When tetragonal CaSn₂S₃ (space group I4/mmm) is calculated with PBEsol, the polycrystalline shear modulus in the Voigt-Reuss-Hill approximation is 32.45 GPa, the Young's modulus E in the Hill approximation is 82.63 GPa, the elastic stiffness constant C11 is 107.6 GPa, the elastic stiffness constant C12 is 58.37 GPa, the elastic stiffness constant C13 is 17.95 GPa and the elastic stiffness constant C33 is 142.6 GPa. When monoclinic ordered Sc₃SiTe₁.₅Se₀.₅ (space group C2) is calculated with PET-MAD-S 1.6 (machine-learned potential), the polycrystalline shear modulus in the Voigt-Reuss-Hill approximation is 45.21 GPa, the Young's modulus E in the Hill approximation is 109.9 GPa, the maximum zone-centre vibrational frequency of the computational cell is 347.7 cm-1, the mixing energy relative to Sc₃SiSe₂ and Sc₃SiTe₂ in the Immm structure is 10.04 meV per atom, the νH is 0.215 and the aggregate compressional wave velocity VP is 5.153 km/s. When ScNbO4 (space group C2/m) is calculated with PET-OMat-S+D3(BJ) (machine-learned potential), the polycrystalline shear modulus in the Voigt-Reuss-Hill approximation is 49.56 GPa, the Young's modulus E in the Hill approximation is 134.3 GPa, the νH is 0.355, the aggregate compressional wave velocity VP is 7.423 km/s, the vt (polycrystal) is 3.523 km/s and the θD from the mean sound velocity is 489.7 K. When W3Ta (space group Pmm2) is calculated with SevenNet-0 (machine-learned potential), the polycrystalline shear modulus in the Voigt-Reuss-Hill approximation is 75.55 GPa, the Young's modulus E in the Hill approximation is 208.8 GPa, the νH is 0.382, the aggregate compressional wave velocity VP is 4.669 km/s, the vt (polycrystal) is 2.043 km/s and the θD from the mean sound velocity is 268.2 K. We ran PET-OMat-S (machine-learned potential) on tetragonal ScZr₄NbSi₄ (space group P4/m) and found that its polycrystalline shear modulus in the Voigt-Reuss-Hill approximation is 83.94 GPa, its Young's modulus E in the Hill approximation is 207.4 GPa, its elastic stiffness constant C11 is 246.3 GPa, its elastic stiffness constant C12 is 69.54 GPa, its elastic stiffness constant C13 is 86.43 GPa and its elastic stiffness constant C33 is 199.5 GPa. We ran PET-MAD-S 1.6 (machine-learned potential) on Li3MgSc4Pt4 (space group P-1) and found that its polycrystalline shear modulus in the Voigt-Reuss-Hill approximation is 35.27 GPa, its Young's modulus E in the Hill approximation is 93.41 GPa, its maximum zone-centre vibrational frequency of the computational cell is 483.9 cm-1, its mixing energy relative to MgScPt and LiScPt in the Cmcm structure is -5.290 meV per atom, its νH is 0.324 and its aggregate compressional wave velocity VP is 4.120 km/s. We ran HSE06 on ZrZnGe2 (space group P4/nmm) and found that its polycrystalline shear modulus in the Voigt-Reuss-Hill approximation is 71.24 GPa, its Young's modulus E in the Hill approximation is 176.4 GPa, its elastic stiffness constant C11 is 207.8 GPa, its elastic stiffness constant C12 is 72.53 GPa, its elastic stiffness constant C13 is 75.75 GPa and its elastic stiffness constant C33 is 155.5 GPa. When BaAsH (space group R3m) is calculated with PET-MAD-S 1.6 (machine-learned potential), the polycrystalline shear modulus in the Voigt-Reuss-Hill approximation is 19.50 GPa, the Young's modulus E in the Hill approximation is 49.00 GPa, the elastic stiffness constant C11 is 60.53 GPa, the elastic stiffness constant C12 is 21.57 GPa, the elastic stiffness constant C13 is 23.00 GPa and the elastic stiffness constant C33 is 46.97 GPa. We ran PBEsol on Y2AgP2O (space group C2/m) and found that its polycrystalline shear modulus in the Voigt-Reuss-Hill approximation is 45.33 GPa, its Young's modulus E in the Hill approximation is 118.1 GPa, its νH is 0.302, its aggregate compressional wave velocity VP is 5.342 km/s, its vt (polycrystal) is 2.844 km/s and its θD from the mean sound velocity is 361.3 K. We ran PET-MAD-S 1.6 (machine-learned potential) on orthorhombic CdZn₂Te₃ (space group Cmc2₁) and found that its polycrystalline shear modulus in the Voigt-Reuss-Hill approximation is 18.69 GPa, its Young's modulus E in the Hill approximation is 49.04 GPa, its νH is 0.312, its aggregate compressional wave velocity VP is 3.477 km/s, its vt (polycrystal) is 1.817 km/s and its θD from the mean sound velocity is 193.5 K. We ran SevenNet-0 (machine-learned potential) on rhombohedral NaBiSn₂O₆ (space group R3) and found that its polycrystalline shear modulus in the Voigt-Reuss-Hill approximation is 58.02 GPa, its Young's modulus E in the Hill approximation is 149.3 GPa, its elastic stiffness constant C11 is 215.1 GPa, its elastic stiffness constant C12 is 102.0 GPa, its elastic stiffness constant C13 is 70.71 GPa and its elastic stiffness constant C33 is 155.9 GPa. We ran PBEsol on rhombohedral CuAlSn₂O₆ (space group R3) and found that its polycrystalline shear modulus in the Voigt-Reuss-Hill approximation is 73.26 GPa, its Young's modulus E in the Hill approximation is 192.1 GPa, its elastic stiffness constant C11 is 315.5 GPa, its elastic stiffness constant C12 is 154.5 GPa, its elastic stiffness constant C13 is 96.23 GPa and its elastic stiffness constant C33 is 234.9 GPa. We ran PET-OMat-S (machine-learned potential) on Au5SiP (space group P4/mmm) and found that its polycrystalline shear modulus in the Voigt-Reuss-Hill approximation is 11.58 GPa, its Young's modulus E in the Hill approximation is 33.61 GPa, its elastic stiffness constant C11 is 140.8 GPa, its elastic stiffness constant C12 is 93.87 GPa, its elastic stiffness constant C13 is 109.3 GPa and its elastic stiffness constant C33 is 126.0 GPa. We ran MACE-MPA-0 (machine-learned potential) on rhombohedral NaSrCaInBr₆ (space group R3) and found that its polycrystalline shear modulus in the Voigt-Reuss-Hill approximation is 6.33 GPa, its Young's modulus E in the Hill approximation is 17.10 GPa, its elastic stiffness constant C11 is 27.76 GPa, its elastic stiffness constant C12 is 16.42 GPa, its elastic stiffness constant C13 is 15.32 GPa and its elastic stiffness constant C33 is 23.40 GPa. When orthorhombic ordered Ta₀.₅Nb₁.₅Ni (space group Amm2) is calculated with MACE-MPA-0 (machine-learned potential), the polycrystalline shear modulus in the Voigt-Reuss-Hill approximation is 35.41 GPa, the Young's modulus E in the Hill approximation is 100.2 GPa, the maximum zone-centre vibrational frequency of the computational cell is 193.9 cm-1, the νH is 0.414, the aggregate compressional wave velocity VP is 4.879 km/s and the vt (polycrystal) is 1.867 km/s. When rhombohedral Ir₄Ni (space group R3̄m) is calculated with PET-OMat-S (machine-learned potential), the polycrystalline shear modulus in the Voigt-Reuss-Hill approximation is 179.4 GPa, the Young's modulus E in the Hill approximation is 449.2 GPa, the elastic stiffness constant C11 is 580.2 GPa, the elastic stiffness constant C12 is 180.9 GPa, the elastic stiffness constant C13 is 160.0 GPa and the elastic stiffness constant C33 is 559.1 GPa.